DFT results

Task: estimate the harmonic transition-state theory on r²SCAN+rVV10//rev-vdW-DF2 result for MoOCl4(a) → MoCl4(a) + O(a) on the Mo(110) surface with a preadsorbed oxygen density of 10.7 atoms/nm² (in-plane cell area 1.12 nm²) (remark: the same calculation in rev-vdW-DF2 missed its lab check on clean surfaces' barriers; the layer has a lower arrangement that the search missed; the barrier may be far too high, as the path may not begin at the reactant's lowest pose; the layer rearranges into a higher form than its reference, and a lower one may exist; may be too fast, as any rise to the separated fragments isn't counted).
Answer: log10 of the reactive sticking coefficient at 300 °C, neglecting site blocking by the layer 0.0

Q: What does harmonic transition-state theory on RPBE//rev-vdW-DF2 give for the reaction Ru(C2H5)Cp(CO)2* → RuCp(CO)2* + C2H5* on Ru(0001) precovered with 3.1 C2H5 per nm² (1.59 nm² cell) (remark: the barrier may be too high, as the path starts above the reactants' lowest state; may be too fast, as any rise to the separated fragments isn't counted)?
A: The log10 of the reactive sticking coefficient at 300 °C, neglecting site blocking by the layer is -15.5.

Q: What does harmonic transition-state theory on r²SCAN+rVV10//rev-vdW-DF2 give for the bond-breaking step HCHO* → HCO* + H* on fluorine-precovered iridium (111), 13.6 F nm⁻² (in-plane cell area 1.03 nm²) (remark: the same calculation in rev-vdW-DF2 missed its lab check on clean surfaces' barriers; any barrier to entering the layer is left out)?
A: The log10 of the reactive sticking coefficient at 300 °C, neglecting site blocking by the layer is 0.0.

Task: estimate the harmonic transition-state theory on rev-vdW-DF2 result for the reaction Rh(cod)(Cp)* → Rh(cod)* + (Cp)* on Rh(111) precovered with 3.8 NH per nm² (1.57 nm² cell, cod: 1,5-cyclooctadiene) (remark: this method missed its lab check on clean surfaces' barriers; any barrier to entering the layer is left out; only an estimate, as no saddle converged; may be too fast, as any rise to the separated fragments isn't counted).
Answer: log10 of the reactive sticking coefficient at 300 °C, neglecting site blocking by the layer -3.4

Q: What does harmonic transition-state theory on r²SCAN+rVV10//rev-vdW-DF2 give for the decomposition of SiH3N(CH3)2* to SiH2N(CH3)2* + H* over silicon-terminated tetragonal MoSi2(112) with preadsorbed oxygen (12.1 atoms/nm²) (in-plane cell area 1.24 nm²) (remark: the same calculation in rev-vdW-DF2 missed its lab check on clean surfaces' barriers; the layer has a lower arrangement that the search missed; the surface itself rearranges; may include a further rebuilding of the surface; any barrier to entering the layer is left out; may be too fast, as any rise to the separated fragments isn't counted)?
A: The log10 of the reactive sticking coefficient at 300 °C, neglecting site blocking by the layer is -5.3.

Task: estimate the harmonic transition-state theory on rev-vdW-DF2 result for the reaction Cu(dmap)2* → Cu(dmap)* + dmap* on Al-terminated θ-CuAl2(001) precovered with 1.6 dmap per nm² (1.83 nm² cell, dmap: 1-dimethylamino-2-propoxide) (remark: this method missed its lab check on clean surfaces' barriers; the surface itself rearranges; the layer rearranges into a higher form than its reference, and a lower one may exist; the barrier may be far too high, as the top wasn't joined to the reactant; no saddle, as the path falls straight to the products; may be too fast, as any rise to the separated fragments isn't counted).
Answer: log10 of the reactive sticking coefficient at 300 °C, neglecting site blocking by the layer 0.0